Calculated properties

Crystal	Case	Theory	CN_eff(O)	d_mean(O), bond length [angstrom]
Pca2_1 HfO2:(Al,Ce) with 6.25% Al and 3.12% Ce on the cation sublattice and 1.56% charge-compensating V_O on the O sublattice	stress-free, one quasi-random Hf29Al2CeO63 cell	r2SCAN+rVV10	3.3	2.113
Ti-doped monoclinic Hf0.5Zr0.5O2 (P21/c) with 6.25% of cation sites substituted	clamped to the polar phase's (111) plane at +3% biaxial strain, in its own lowest orientation, one quasi-random Hf15Zr15Ti2O64 cell	r2SCAN+rVV10	3.4	2.124
polar Pca2₁ phase of Hf0.5Zr0.5O2 with 6.25 cat.% Gd and compensating vacancies on 1.56% of O sites	(111) film at -1% biaxial strain, one quasi-random Hf15Zr15Gd2O63 cell	r2SCAN+rVV10	3.4	2.134
P21/c HfO2 with 6.25% of the cations replaced by Gd and 6.25% by Ta	stress-free, one quasi-random Hf28Gd2Ta2O64 cell	r2SCAN+rVV10	3.4	2.127